Crystal & Symmetry & System & Theory & Result \\
\hline
GaBNSb & No. 156 & at 1.5 gigapascals & r2SCAN+rVV10 & lattice constant a 3.242 angstrom; c lattice constant 19.89 angstrom; density ρ 5.952 g/cm³; mean distance to the closest neighbouring atom 1.987 angstrom; minimum first-shell distance around Ga 1.903 angstrom; distance from Ga to its farthest first-shell neighbor 3.571 angstrom \\
Ir$_2$PdSi$_2$ & No. 127 & in the unit cell of Co$_2$PdSi$_2$ & r²SCAN & electronic density of states near the Fermi level (within about 0.2 eV) 0.263 states/eV per atom \\